LiCaNiF6 (space group P-31c) by r2SCAN+U => shear modulus G 32.8 GPa, Young's modulus 85.2 GPa, Poisson's ratio 0.30, density 3.36 g/cm3, bulk modulus of elasticity 70.9 GPa, universal anisotropy factor AU 1.2